compound, case, functional, remark, ligand-uptake reaction energy [eV]
(01-12) surface of α-AlF3 at its hexacoordinate site, "reaction Al* + N2H4(g) → Al(N2H4)* at a top Al atom (originally bonded to 6 F), 1.92 nm² supercell", rev-vdW-DF2//r²SCAN+rVV10, not checked against measurements; a state may be metastable, -2.44
CuCl(110), "reaction Cu* + SMe2(g) → Cu(SMe2)* at a top Cu atom (originally bonded to 3 Cl), 1.60 nm² supercell", ωB97M-V//r²SCAN+rVV10, "not checked against measurements; the whole slab distorted, so it may not be the real surface", -0.94
GaN(0001) with three F for every four top Ga atoms, "reaction Ga(NMe2)* + F* + HNMe2(g) → Ga(NMe2)2* + HF(g) at a top Ga atom (originally bonded to 3 N and 3 F), 1.40 nm² supercell", HSE06-D3(BJ)//r²SCAN+rVV10, not checked against measurements; a state may be metastable; the polar slab has an unscreened field, 0.33
sixfold-coordinated site on GaF3(01-12), "reaction Ga(OCH3)* + F* + CH3OH(g) → Ga(OCH3)2* + HF(g) at a top Ga atom (originally bonded to 6 F), 2.01 nm² supercell", RPBE//r²SCAN+rVV10, not checked against measurements; a state may be metastable, 0.37
fluorinated (-111)-oriented slab of monoclinic ZrO2 with 18.0 × 10¹⁴ fluorine atoms per cm², "reaction Zr* + F* + H(Me2amd)(g) → Zr(Me2amd)* + HF(g) (Me2amd = N,N'-dimethylacetamidinate) at a top Zr atom (originally bonded to 6 F; already out on the surface, 6.4 Å from its lattice site), rebuilt surface, 1.33 nm² simulation cell", r²SCAN+rVV10, "not checked against measurements; includes a rearrangement of the surface; the surface has many rebuilt forms, and lower ones may exist; the surface is metastable, as it has a lower form", -0.20
NiCl2(10-14) slab with one more NiCl2 unit, "reaction Ni* + Cl* + C2H6(g) → Ni(C2H5)* + HCl(g) at the added Ni atom (originally bonded to 4 Cl), 1.44 nm² supercell", HSE06-D3(BJ)//r²SCAN+rVV10, not checked against measurements, 1.74
BaF2(111), "reaction Ba(NMe2)* + F* + HNMe2(g) → Ba(NMe2)2* + HF(g) at a top Ba atom (originally bonded to 7 F), 1.48 nm² supercell", HSE06-D3(BJ)//r²SCAN+rVV10, not checked against measurements, 2.07
pristine bixbyite Y2O3(111) surface, "reaction Y(OCH3)2* + CH3OH(g) → Y(OCH3)3* + H* (on O) at a top Y atom (originally bonded to 5 O), 1.94 nm² supercell", HSE06-D3(BJ)//r²SCAN+rVV10, not checked against measurements, -1.97
CoF2(110), "reaction Co* + F* + Sn(acac)2(g) → Co(acac)* + SnF(acac)(g) at a top Co atom (originally bonded to 5 F), 1.25 nm² cell", RPBE//r²SCAN+rVV10, not checked against measurements; its electronic state is in doubt, -0.34
LaCl3(10-10), "reaction La* + dmpe(g) → La(dmpe)* (dmpe = 1,2-bis(dimethylphosphino)ethane) at a top La atom (originally bonded to 8 Cl), 1.96 nm² supercell", HSE06-D3(BJ)//r²SCAN+rVV10, not checked against measurements, -2.41
ZnF2(110), "reaction Zn* + F* + CH3COOH(g) → Zn(CH3COO)* + HF(g) at a top Zn atom (originally bonded to 5 F), 1.65 nm² supercell", ωB97M-V//r²SCAN+rVV10, not checked against measurements, -0.73
"surface-fluorinated α-Al2O3(0001), 15.3 F nm⁻²", "reaction Al(OiPr)* + F* + iPrOH(g) → Al(OiPr)2* + HF(g) at a top Al atom (originally bonded to 3 O and 3 F), 1.37 nm² supercell", r²SCAN+rVV10, not checked against measurements; a state may be metastable, 0.97
ScF3(100) at its fivefold site, "reaction Sc(NMe3)* + NMe3(g) → Sc(NMe3)2* at a top Sc atom (originally bonded to 5 F), 1.62 nm² supercell", HSE06-D3(BJ)//r²SCAN+rVV10, not checked against measurements; a state may be metastable; includes a rearrangement of the surface, 0.96
LaF3(0001), "reaction La(CH3CN)* + CH3CN(g) → La(CH3CN)2* at a top La atom (originally bonded to 9 F), 1.33 nm² cell", rev-vdW-DF2//r²SCAN+rVV10, not checked against measurements; a state may be metastable, -0.01
F-terminated bixbyite In2O3(111) (3.4 F nm⁻²), "reaction In* + F* + H2O(g) → In(OH)* + HF(g) at a top In atom (originally bonded to 3 O and 3 F), 1.78 nm² supercell", ωB97M-V//r²SCAN+rVV10, not checked against measurements, 0.12
bare TiO2 anatase (101), "reaction Ti* + CH3COOH(g) → Ti(CH3COO)* + H* (on O) at a top Ti atom (originally bonded to 5 O), 1.55 nm² supercell", r²SCAN+rVV10, not checked against measurements, -1.47